Compound	System	Theory	Remark	Bond dissociation energy at 0 K [eV]
the gas-phase dissociation NFCl2 → NFCl + Cl	-	B2GP-PLYP-D3(BJ)//ωB97X-D3(BJ)	not checked against measurements	1.39
gas-phase dissociation WMe6 → WMe5 + CH3	-	PBE0-D3(BJ)//ωB97X-D3(BJ)	not checked against measurements	1.44
gas-phase dissociation SnMeI2 → SnI2 + CH3	-	PBE0-D3(BJ)//ωB97X-D3(BJ)	not checked against measurements	1.12
removal of one fluorine atom from an isolated CF3CF2CHF2 molecule to leave CF3CF2CHF	parent molecule: 1,1,1,2,2,3,3-heptafluoropropane	PBE0-D3(BJ)//ωB97X-D3(BJ)	not checked against measurements	4.82
gas-phase dissociation HfMeF2 → HfMeF + F	-	PBE0-D3(BJ)//ωB97X-D3(BJ)	not checked against measurements; the spin-orbit correction may lower a closed shell slightly too much	6.86
dissociation of gaseous SiO(OH)2 into SiO(OH) and OH	-	r²SCAN-D4//ωB97X-D3(BJ)	not checked against measurements	5.18
removal of one hydrogen atom from an isolated CH2FCH2 molecule to leave C2H3F	parent molecule: 2-fluoroethyl radical	r²SCAN-D4//ωB97X-D3(BJ)	not checked against measurements	1.55
removal of one oxygen atom from an isolated PO(OH) molecule to leave P(OH)	-	PBE0-D3(BJ)//ωB97X-D3(BJ)	not checked against measurements	6.84
gas-phase dissociation InMe2(O2CH) → InMe(O2CH) + CH3	-	PBE0-D3(BJ)//ωB97X-D3(BJ)	not checked against measurements	2.68
the gas-phase dissociation TiMeF3 → TiF3 + CH3	-	B2GP-PLYP-D3(BJ)//ωB97X-D3(BJ)	not checked against measurements	2.43
removal of one bromine atom from an isolated SBr2 molecule to leave SBr	-	PBE0-D3(BJ)//ωB97X-D3(BJ)	not checked against measurements	2.10
gas-phase dissociation PhCF3 → C7H4F3 (SMILES FC(F)(F)c1[c]cccc1) + H	parent molecule: trifluoromethylbenzene	r²SCAN-D4//ωB97X-D3(BJ)	not checked against measurements	4.62
the gas-phase dissociation In(CH2SiMe3)Cl2 → InCl2 + CH2SiMe3	-	ωB97M-V//ωB97X-D3(BJ)	not checked against measurements	2.80
the gas-phase dissociation MgH(OEt) → MgH + OEt	-	r²SCAN-D4//ωB97X-D3(BJ)	not checked against measurements; a structure keeps a stray imaginary mode	3.85
the gas-phase dissociation PtCl2(CO)2 → PtCl(CO)2 + Cl	-	r²SCAN-D4//ωB97X-D3(BJ)	not checked against measurements	3.37
gas-phase dissociation TMDSO → (CH3)2SiHOSi(CH3)2 + H	parent molecule: 1,1,3,3-tetramethyldisiloxane	ωB97M-V//ωB97X-D3(BJ)	not checked against measurements	4.06
the gas-phase dissociation BiPh2 → BiPh + Ph	-	ωB97M-V//ωB97X-D3(BJ)	not checked against measurements	2.27
gas-phase dissociation W(vinyl)F5 → WF5 + C2H3	-	B2GP-PLYP-D3(BJ)//ωB97X-D3(BJ)	not checked against measurements	2.50
gas-phase dissociation CuCp(thf) → Cu(thf) + Cp	thf: tetrahydrofuran	PBE0-D3(BJ)//ωB97X-D3(BJ)	not checked against measurements	2.96
dissociation of gaseous MnH(CO)5 into MnH(CO)4 and CO	-	r²SCAN-D4//ωB97X-D3(BJ)	not checked against measurements	2.08
the gas-phase dissociation MoF2Cl2 → MoF2Cl + Cl	-	r²SCAN-D4//ωB97X-D3(BJ)	not checked against measurements	3.58
gas-phase dissociation TeMe(vinyl) → Te(vinyl) + CH3	-	PBE0-D3(BJ)//ωB97X-D3(BJ)	not checked against measurements	2.21
the gas-phase dissociation SnMe3(CH2SiMe3) → SnMe2(CH2SiMe3) + CH3	-	r²SCAN-D4//ωB97X-D3(BJ)	not checked against measurements	2.68
removal of one bromine atom from an isolated NbBr2 molecule to leave NbBr	-	CCSD(T)//ωB97X-D3(BJ)	not checked against measurements	4.44
gas-phase dissociation nOctSH → CH3CH2CH2CH2CH2CH2CH2CHSH + H	parent molecule: 1-octanethiol	B2GP-PLYP-D3(BJ)//ωB97X-D3(BJ)	not checked against measurements	3.88
the gas-phase dissociation GeO(OH) → GeO + OH	-	B2GP-PLYP-D3(BJ)//ωB97X-D3(BJ)	not checked against measurements	1.37
removal of one bromine atom from an isolated GaClBr2 molecule to leave GaClBr	-	B2GP-PLYP-D3(BJ)//ωB97X-D3(BJ)	not checked against measurements	3.52
the gas-phase dissociation disilazane → SiH3NH + SiH3	-	B2GP-PLYP-D3(BJ)//ωB97X-D3(BJ)	not checked against measurements	4.63
unimolecular gas-phase decomposition of Si(NiPr2) to Si + NiPr2	-	r²SCAN-D4//ωB97X-D3(BJ)	not checked against measurements	3.73
gas-phase dissociation TeH(SMe) → TeH + SMe	-	B2GP-PLYP-D3(BJ)//ωB97X-D3(BJ)	not checked against measurements	2.02
removal of one iodine atom from an isolated CoOI2 molecule to leave CoOI	-	CCSD(T)//ωB97X-D3(BJ)	not checked against measurements; a ground state's spin is unsure	0.54
the gas-phase dissociation SiF3O → SiF3 + O	-	ωB97M-V//ωB97X-D3(BJ)	not checked against measurements	5.01